Computed values

At the r2SCAN level, V3RhIr2 (space group P4/mmm) shows an average atomic basin volume of vanadium from Bader analysis of 9.3 Å³, an average atomic basin volume of rhodium from Bader analysis of 17.3 Å³ and an average atomic basin volume of iridium from Bader analysis of 18.3 Å³.

At the r2SCAN level, La3Rh4Si4 (space group I-43m) shows a number of 5d electrons per lanthanum atom in filled states of 2.2, a DOS-weighted average of E − EF over occupied La 5d states of -3.02 eV, a number of 4f electrons per lanthanum atom in filled states of 0.2, a DOS-weighted average of E − EF over occupied La 4f states of -2.28 eV, a number of 4d electrons per rhodium atom in filled states of 8.3 and a DOS-weighted average of E − EF over occupied Rh 4d states of -3.39 eV.

At the r2SCAN level, AuAgBa2 (space group Amm2, #38) shows a Ba 5d PDOS at EF (states/eV/Ba atom) of 0.94, an Ag 4d PDOS at EF (states/eV/Ag atom) of 0.027 and an Au 5d PDOS at EF (states/eV/Au atom) of 0.040.

At the r2SCAN level, InTa2C (space group P63/mmc, #194) shows an ωp of 4.51 eV, an rms Fermi velocity ⟨v_F²⟩^(1/2) of 5.51 ×10⁵ m/s, an electrical resistivity times electron MFP of 14.6 ×10⁻¹⁶ Ω m², a lowest free-carrier plasma energy of 3.09 eV, a highest plasma frequency ωp in any direction of 5.07 eV and a figure of merit ρλ along the optimal transport axis of 11.9 ×10⁻¹⁶ Ω m².

According to r2SCAN+rVV10, elpasolite GdNaCs2Br6 has a ΔEf of -2.09 eV/atom.

At the r2SCAN level, ZnPd3Ba4 (space group Pmm2, #25) shows an EFG tensor eigenvalue Vzz for Zn of 5.97 ×10²¹ V/m², a ηQ(Zn) of 0.33, an abs(CQ) for Zn of 17.6 MHz and a Zn NQR frequency ν_NQR (highest line) of 5.17 MHz.

At the r2SCAN level, BaSrSi (space group Pnma) shows an electron effective mass along b of 0.082 mₑ, a me*[100] of 0.39 mₑ and an electron m* (∥ c) of 0.48 mₑ.

According to HSE06, U2YK3Te6 (space group C2/m, #12) has a theoretical smallest direct gap of 1.28 eV.

At the HSE06 level, C14H17N5O (space group P-1) shows a theoretical smallest direct gap of 3.16 eV and a theoretical SOC-corrected band gap of 3.13 eV.

At the r2SCAN+SOC level, Nb3K3Si2O13 (space group P-62c, #190) shows a spin splitting of the valence band of 0.00 meV and an energy separation of the spin-split conduction bands of 0.00 meV.

At the r2SCAN level, AlZn2PtSr (space group Imm2, #44) shows an ωp of 5.33 eV, an rms Fermi velocity ⟨v_F²⟩^(1/2) of 6.97 ×10⁵ m/s, an electrical resistivity times electron MFP of 13.1 ×10⁻¹⁶ Ω m², a lowest free-carrier plasma energy of 4.00 eV, a highest plasma frequency ωp in any direction of 6.33 eV and a figure of merit ρλ along the optimal transport axis of 9.47 ×10⁻¹⁶ Ω m².

At the r2SCAN+rVV10 level, UMnBa2Te6 (space group I4/m, #87) shows a magnetic moment of 0.52 Bohr magnetons per atom.